First-principles data

Crystal & Symmetry & Case & Functional & Remark & Migration volume along c [Å3] & Attempt frequency ν* along the c axis (Vineyard) [THz] & Unstable-mode frequency (magnitude) at the saddle point for diffusion along [001] [THz] \\
\hline
WSi2 & I4/mmm & W on Si's site paired with one Si vacancy & r²SCAN & not checked against measurements; a lower path may exist; uses lower magnetic states in which it wasn't relaxed & 4.6 & 30 & 2.6 \\